Simulation summary

We ran r2SCAN meta-GGA on tetragonal ordered Hf0.5Zr1.5Sb [P-4m2, no. 115] and found that its absorption cross section per unit volume of a small sphere in water from 400 to 700 nm is 15 μm²/μm³ and its absorption cross section per unit volume of a small sphere in water from 700 to 1350 nm is 6.2 μm²/μm³.
We ran r2SCAN meta-GGA on ScRhZn [P-62m] and found that its absorption cross section per unit volume of a small sphere in water from 400 to 700 nm is 15 μm²/μm³ and its absorption cross section per unit volume of a small sphere in water from 700 to 1350 nm is 5.3 μm²/μm³.
When Ba6Mg5Zn [Cmmm] is calculated with r2SCAN meta-GGA, the absorption cross section per unit volume of a small sphere in water from 400 to 700 nm is 29 μm²/μm³ and the absorption cross section per unit volume of a small sphere in water from 700 to 1350 nm is 11 μm²/μm³.
When monoclinic Y2Os2Ge2B [C2/m, no. 12] is calculated with r2SCAN meta-GGA, the absorption cross section per unit volume of a small sphere in water from 400 to 700 nm is 11 μm²/μm³ and the absorption cross section per unit volume of a small sphere in water from 700 to 1350 nm is 5.7 μm²/μm³.
We ran r2SCAN meta-GGA on orthorhombic NbCu [Cmcm, no. 63] and found that its absorption cross section per unit volume of a small sphere in water from 400 to 700 nm is 12 μm²/μm³ and its absorption cross section per unit volume of a small sphere in water from 700 to 1350 nm is 4.0 μm²/μm³.
We ran r2SCAN meta-GGA on monoclinic Ba3Pd4Zn7 [C2/m, no. 12] and found that its absorption cross section per unit volume of a small sphere in water from 400 to 700 nm is 28 μm²/μm³ and its absorption cross section per unit volume of a small sphere in water from 700 to 1350 nm is 5.6 μm²/μm³.
When LiPaIr [P4/nmm] is calculated with r2SCAN meta-GGA, the absorption cross section per unit volume of a small sphere in water from 400 to 700 nm is 10 μm²/μm³ and the absorption cross section per unit volume of a small sphere in water from 700 to 1350 nm is 5.0 μm²/μm³.
When Sr2Sc2Ge2O [I4/mmm] is calculated with r2SCAN meta-GGA, the absorption cross section per unit volume of a small sphere in water from 400 to 700 nm is 15 μm²/μm³ and the absorption cross section per unit volume of a small sphere in water from 700 to 1350 nm is 5.0 μm²/μm³.
When orthorhombic HfRh6In5 [Cmmm, no. 65] is calculated with r2SCAN meta-GGA, the absorption cross section per unit volume of a small sphere in water from 400 to 700 nm is 15 μm²/μm³ and the absorption cross section per unit volume of a small sphere in water from 700 to 1350 nm is 5.8 μm²/μm³.
When Ca3Ag8Ga3 [Immm] is calculated with r2SCAN meta-GGA, the absorption cross section per unit volume of a small sphere in water from 400 to 700 nm is 23 μm²/μm³ and the absorption cross section per unit volume of a small sphere in water from 700 to 1350 nm is 3.0 μm²/μm³.
When orthorhombic Ni12CuB5 [Immm, no. 71] is calculated with r2SCAN meta-GGA, the absorption cross section per unit volume of a small sphere in water from 400 to 700 nm is 17 μm²/μm³ and the absorption cross section per unit volume of a small sphere in water from 700 to 1350 nm is 3.9 μm²/μm³.
When hexagonal LaNi3PdB [P6/mmm, no. 191] is calculated with r2SCAN meta-GGA, the absorption cross section per unit volume of a small sphere in water from 400 to 700 nm is 14 μm²/μm³ and the absorption cross section per unit volume of a small sphere in water from 700 to 1350 nm is 5.3 μm²/μm³.
When α-Y is calculated with r2SCAN meta-GGA, the absorption cross section per unit volume of a small sphere in water from 400 to 700 nm is 18 μm²/μm³ and the absorption cross section per unit volume of a small sphere in water from 700 to 1350 nm is 6.1 μm²/μm³.
When rhombohedral LaNiGa2 [R-3m, no. 166] is calculated with r2SCAN meta-GGA, the absorption cross section per unit volume of a small sphere in water from 400 to 700 nm is 22 μm²/μm³ and the absorption cross section per unit volume of a small sphere in water from 700 to 1350 nm is 7.2 μm²/μm³.
When FeCo4 [I4/mmm] is calculated with r2SCAN meta-GGA, the absorption cross section per unit volume of a small sphere in water from 400 to 700 nm is 15 μm²/μm³ and the absorption cross section per unit volume of a small sphere in water from 700 to 1350 nm is 5.3 μm²/μm³.
When cubic YRuIn3 [Pm-3m, no. 221] is calculated with r2SCAN meta-GGA, the absorption cross section per unit volume of a small sphere in water from 400 to 700 nm is 14 μm²/μm³ and the absorption cross section per unit volume of a small sphere in water from 700 to 1350 nm is 4.4 μm²/μm³.